r²SCAN+rVV10 gives a free-standing (110) film of 4 cation layers cut from tetragonal (P42/nmc) HfO2 (indexed on a 3.6 × 3.6 × 5.2 Å cell, with 2 H2O taken up on each face per 26 Å² cell) (remark: not checked against measurements) a change from the bulk in the spacing between cation layers 1 and 2 (counted from the surface, mean of both faces) of 0.0 % and a change from the bulk in the spacing between cation layers 2 and 3 (counted from the surface, mean of both faces) of -0.4 %.

r²SCAN+rVV10 predicts that a free-standing (001) slab of monoclinic (P21/c) Hf<sub>0.5</sub>Zr<sub>0.5</sub>O<sub>2</sub> with 6 cation layers (Hf and Zr in alternate planes, with 1 × (3 O replaced by 2 N) on each face per 27 Å² cell) (remark: not checked against measurements) has a change from the bulk in the spacing between cation layers 1 and 2 (counted from the face with the higher vacuum level) of -3.5 %, a change from the bulk in the spacing between cation layers 2 and 3 (counted from the face with the higher vacuum level) of 0.5 %, a change from the bulk in the spacing between cation layers 3 and 4 (counted from the face with the higher vacuum level) of 1.0 %, a change from the bulk in the spacing between cation layers 4 and 5 (counted from the face with the higher vacuum level) of 0.5 % and a change from the bulk in the spacing between cation layers 5 and 6 (counted from the face with the higher vacuum level) of -6.9 %.

r²SCAN+rVV10 gives an unsupported 8-cation-layer (011) slab cleaved from ferroelectric o-ZrO<sub>2</sub> (Pca21) (polar axis c, with 3 × (O replaced by 2 F) on each face per 38 Å² cell) (remark: not checked against measurements) a change from the bulk in the spacing between cation layers 1 and 2 (counted from the polarization's positive face) of 2.8 %, a change from the bulk in the spacing between cation layers 2 and 3 (counted from the polarization's positive face) of 6.3 %, a change from the bulk in the spacing between cation layers 3 and 4 (counted from the polarization's positive face) of -0.3 %, a change from the bulk in the spacing between cation layers 4 and 5 (counted from the polarization's positive face) of 0.0 %, a change from the bulk in the spacing between cation layers 5 and 6 (counted from the polarization's positive face) of 0.8 % and a change from the bulk in the spacing between cation layers 6 and 7 (counted from the polarization's positive face) of 2.5 %.